DFT results

Calculations on monoclinic cesium rubidium indium chloride Cs₂RbInCl₄ [P2/m] with r2SCAN+rVV10 yield a CBM effective mass of 0.72 m0. Calculations on trigonal intermetallic BaCaAu₂Zn₂ [P3̄m1] with DFT-r2SCAN yield a N(E_F) with SOC of 0.54 per eV per atom. With DFT-r2SCAN, we obtain for orthorhombic manganese palladium sulfide MnPdS₄ [Imma] a K/μ of 1.84, a v_l of 4.58 km/s, a transverse speed of sound of 2.57 km/s, an average speed of sound of 2.86 km/s, a θ_Debye of 317 K and a minimum phonon thermal conductivity of 0.75 W m-1 K-1. With r2SCAN+U, we obtain for monoclinic Ba₂CoSi₂O₇ an average Bader volume per Ba atom of 24.8 Å3, an average Bader volume per Co atom of 11.3 Å3, an average Bader volume per Si atom of 2.9 Å3 and an average Bader volume per O atom of 16.2 Å3.